Calculated properties

Q: What does r²SCAN+rVV10 give for RbC3O3 (space group C2/m)?
A: The ε_STH − ε_VBM is 0.97 eV and the STH binding energy is 0.393 eV.

Q: What does r2SCAN give for tetragonal VLaO₄?
A: The ε_STH − ε_VBM is 0.97 eV and the STH binding energy is 0.397 eV.

Task: estimate the r2SCAN result for TaInO₃ (space group C2/m, No. 12).
Answer: ε_STH − ε_VBM 1.27 eV and STH binding energy 0.58 eV

Task: estimate the r²SCAN+rVV10 result for TeSeO₄ (space group Cc, No. 9).
Answer: ε_STH − ε_VBM 1.30 eV and STH binding energy 0.47 eV